When neutral interstitial C (C_i) in intermetallic Ta4Cr9 (R-3m, No. 166) (52-atom cell, Cr-rich) is calculated with OFR2 (remark: doubtful: it includes the strain energy of another functional's geometry), the defect formation energy is 0.10 eV. We ran HSE06 on a neutral Ga vacancy (site 2 of 2) in BaSrGa2Al2 (P4mm) (24-atom cell, from the pure elements) (remark: doubtful: it includes the strain energy of another functional's geometry) and found that its defect formation energy is 1.95 eV. When a neutral Sb antisite on the Au site (Sb_Au) (site 2 of 2) in Au3In2Sb (gold indium antimonide) (C2/m, No. 12) (36-atom cell, from the pure elements) is calculated with r²SCAN (remark: doubtful), the defect formation energy is 1.04 eV. When a neutral Sr self-interstitial (Sr_i) in intermetallic Sr3Ru4Sn4 (I-42m, No. 121) (33-atom cell, from the pure elements) is calculated with PET-MAD-S 1.6 (machine-learned potential), the defect formation energy is 2.13 eV. When a neutral W vacancy defect (Va_W) (next to 4 Ta, 1 V and 9 W) in intermetallic TaVW4 (P4/mmm, No. 123) (24-atom cell, from the pure elements) is calculated with LAK (remark: doubtful: it includes the strain energy of another functional's geometry), the defect formation energy is 3.54 eV. We ran r²SCAN on a neutral Ga vacancy defect (Vac_Ga) in intermetallic PtPdAgGa (P4mm, No. 99) (32-atom cell, from the pure elements) (remark: doubtful) and found that its defect formation energy is 1.66 eV. We ran r2SCAN+SOC on a neutral Hf vacancy defect (Vac_Hf) (next to 2 Ga, 2 Hf and 10 Zn) in intermetallic Hf2Zn3Ga (Pmm2, No. 25) (36-atom cell, from the pure elements) (remark: doubtful: it includes the strain energy of another functional's geometry) and found that its defect formation energy is 2.64 eV. When a neutral S vacancy defect (Vac_S) (site 3 of 5) in ordered HfSSe0.6Te0.4 (Cm, No. 8) (30-atom cell, from the pure elements) is calculated with mBEEF (remark: doubtful: it includes the strain energy of another functional's geometry), the defect formation energy is 4.03 eV.